Calculated properties

| Compound | Space group | Theory | Electronic density of states at the Fermi level N(E_F) [per eV per atom] |
|---|---|---|---|
| MoRu2Si | P4/mmm | r2SCAN | 0.52 |
| TiCuGa2 | P4/mmm | r2SCAN | 0.38 |